compound	symmetry	case	theory	remark	ionization potential [eV]
Nb₂Mo₃S₇Se₃	Cm	isolated sheet, 1-layer-thick film	HSE06+D3(BJ)	doubtful	6.3